Within r2SCAN+rVV10, Rb2CaMgBr6 (space group Fm-3m) is found to have a mean atoms-in-molecules (AIM) charge on Rb of 0.88 e, a mean atoms-in-molecules (AIM) charge on Ca of 1.55 e, a mean atoms-in-molecules (AIM) charge on Mg of 1.72 e and a mean atoms-in-molecules (AIM) charge on Br of -0.84 e.
Within r2SCAN+rVV10, Ba3La3MgSe8 (space group R-3m) is found to have a mean atoms-in-molecules (AIM) charge on Ba of 1.39 e, a mean atoms-in-molecules (AIM) charge on La of 1.80 e, a mean atoms-in-molecules (AIM) charge on Mg of 1.69 e and a mean atoms-in-molecules (AIM) charge on Se of -1.41 e.
tetragonal La-1111 was studied in DFT (r2SCAN), where its mean atoms-in-molecules (AIM) charge on La equals 2.01 e, its mean atoms-in-molecules (AIM) charge on Fe equals 0.52 e, its mean atoms-in-molecules (AIM) charge on As equals -1.18 e and its mean atoms-in-molecules (AIM) charge on O equals -1.35 e.
Within r2SCAN+rVV10, Zn2SnCl6 (space group C2/c) is found to have a mean atoms-in-molecules (AIM) charge on Zn of 1.18 e, a mean atoms-in-molecules (AIM) charge on Sn of 1.35 e and a mean atoms-in-molecules (AIM) charge on Cl of -0.62 e.
Within DFT (r2SCAN), Ba2Sr3Pd2 (space group C2/m) is found to have a mean atoms-in-molecules (AIM) charge on Ba of 0.79 e, a mean atoms-in-molecules (AIM) charge on Sr of 0.85 e and a mean atoms-in-molecules (AIM) charge on Pd of -2.06 e.
Within r2SCAN+rVV10, FeZr6Cl15 (space group Im-3m) is found to have a mean atoms-in-molecules (AIM) charge on Fe of -2.05 e, a mean atoms-in-molecules (AIM) charge on Zr of 2.02 e and a mean atoms-in-molecules (AIM) charge on Cl of -0.67 e.
Within r2SCAN+rVV10, Rb3Np2PuTe6 (space group P-31m) is found to have a mean atoms-in-molecules (AIM) charge on Rb of 0.78 e, a mean atoms-in-molecules (AIM) charge on Np of 1.68 e, a mean atoms-in-molecules (AIM) charge on Pu of 1.61 e and a mean atoms-in-molecules (AIM) charge on Te of -1.22 e.
Within DFT (r2SCAN), ordered PdSn0.75Si0.25 (space group Pm) is found to have a mean atoms-in-molecules (AIM) charge on Pd of -0.58 e, a mean atoms-in-molecules (AIM) charge on Sn of 0.59 e and a mean atoms-in-molecules (AIM) charge on Si of 0.58 e.
Within r2SCAN+rVV10, C19H13BrO (space group P-1) is found to have a mean atoms-in-molecules (AIM) charge on C of 0.02 e, a mean atoms-in-molecules (AIM) charge on H of 0.07 e, a mean atoms-in-molecules (AIM) charge on O of -1.19 e and a mean atoms-in-molecules (AIM) charge on Br of -0.10 e.
Within DFT (r2SCAN), Mg4RhPd (space group P4/mmm) is found to have a mean atoms-in-molecules (AIM) charge on Mg of 1.44 e, a mean atoms-in-molecules (AIM) charge on Rh of -3.03 e and a mean atoms-in-molecules (AIM) charge on Pd of -2.74 e.
Within r2SCAN+rVV10, PbAl2Se2S2 (space group Cccm) is found to have a mean atoms-in-molecules (AIM) charge on Pb of 1.15 e, a mean atoms-in-molecules (AIM) charge on Al of 2.29 e, a mean atoms-in-molecules (AIM) charge on Se of -1.38 e and a mean atoms-in-molecules (AIM) charge on S of -1.49 e.
TbPdGa2 (space group Cmcm) was studied in DFT (r2SCAN), where its mean atoms-in-molecules (AIM) charge on Tb equals 1.56 e, its mean atoms-in-molecules (AIM) charge on Pd equals -1.12 e and its mean atoms-in-molecules (AIM) charge on Ga equals -0.22 e.
NaSrVO4 (space group P2_1/c) was studied in DFT (r2SCAN), where its mean atoms-in-molecules (AIM) charge on Na equals 0.89 e, its mean atoms-in-molecules (AIM) charge on Sr equals 1.65 e, its mean atoms-in-molecules (AIM) charge on V equals 2.21 e and its mean atoms-in-molecules (AIM) charge on O equals -1.19 e.
Y5Ga2Si2 (space group Cmce) was studied in DFT (r2SCAN), where its mean atoms-in-molecules (AIM) charge on Y equals 1.52 e, its mean atoms-in-molecules (AIM) charge on Ga equals -1.88 e and its mean atoms-in-molecules (AIM) charge on Si equals -1.93 e.
Rb4La3SbS8 (space group R-3m) was studied in r2SCAN+rVV10, where its mean atoms-in-molecules (AIM) charge on Rb equals 0.80 e, its mean atoms-in-molecules (AIM) charge on La equals 1.91 e, its mean atoms-in-molecules (AIM) charge on Sb equals 1.29 e and its mean atoms-in-molecules (AIM) charge on S equals -1.28 e.
Within DFT (r2SCAN), Sc3Ga (space group Immm) is found to have a mean atoms-in-molecules (AIM) charge on Ga of -2.22 e.